PBE+D3(BJ) gives Cs4Ag3AuO4 (Fmm2, orthorhombic) an excess enthalpy over a mechanical mixture of I4/mmm CsAuO and I4/mmm CsAgO of -4.144 meV atom⁻¹.
DFT (PBE) predicts that a neutral P monovacancy in GaAlNP (Pmm2, orthorhombic) (under -0.5% of biaxial strain in the (001) plane ({001} on the underlying tetragonal axes), 32-atom cell) (remark: doubtful) has a DOS within ~0.4 eV of EF of 0.149 states/eV per atom.
SevenNet-0 (machine-learned potential) predicts that a neutral Si-on-Te antisite defect in chromium silicon tritelluride (R-3, rhombohedral) (30-atom cell, from the pure elements) (remark: doubtful: it includes the strain energy of another functional's geometry) has a formation enthalpy of 1.71 eV.
HSE06@PBE gives the GeSi2 (001) surface (C2/c, monoclinic) (12.9 Å film, hydrogen-capped) an electron affinity χ of 3.51 eV.